DFT results

Mg₃₂TeSe₂₅S₆ (P3m1) by a search for hops corrected in HSE06 (with a learned potential, which alone relaxed some or all structures) → E_m(V_Mg) along the lowest-barrier path (HSE06) 0.84 eV
Mg₃Se₂S (P6₃/mmc), ion: Mg, by: vacancy, directions: 1 by a search for hops corrected in HSE06 (with a learned potential, which alone relaxed some or all structures) → E_m(V_Mg) along the lowest-barrier path (HSE06) 0.20 eV
MgZn₂Cl₆ (P3̄1m) by a search for hops corrected in HSE06 (with a learned potential, which alone relaxed some or all structures) → E_m(V_Mg) along the lowest-barrier path (HSE06) 0.96 eV